Calculated properties

orthorhombic antipolar Hf0.25Zr0.75O2 (space group No. 61, Pbca) containing calcium on 3.12% of its cation sites and charge-balancing oxygen vacancies on 1.56% of its O sites, fully relaxed Zr24Hf7CaO63 supercell, one special quasi-random structure; r2SCAN+rVV10; effective coordination number of calcium 6.0; average bond length of Ca 2.304 Å; effective coordination number of zirconium 6.7; average bond length of Zr 2.144 Å; effective coordination number of hafnium 6.9; average bond length of Hf 2.136 Å
monoclinic (P21/c) Hf0.25Zr0.75O2 with Ca on 6.25% of the cation sites and compensating vacancies on 3.12% of the O sites, stress-free, one quasi-random Zr23Hf7Ca2O62 cell; r2SCAN+rVV10; effective coordination number of calcium 5.8; average bond length of Ca 2.279 Å; effective coordination number of zirconium 6.5; average bond length of Zr 2.134 Å; effective coordination number of hafnium 6.7; average bond length of Hf 2.129 Å
perovskite BaTiO3 with 4 Ca for Ba and 4 Zr for Ti in 8 formula units, one quasi-random cell, stress-free, space group P1; r2SCAN+rVV10 (remark: not checked against measurements); Ca effective coordination number 7.4; maximum calcium offset with respect to its site in the ideal structure 0.62 Å; average Ti bond length 1.934 Å; min. Ti bond length 1.789 Å; Ti effective coordination number 4.9; maximum titanium offset with respect to its site in the ideal structure 0.29 Å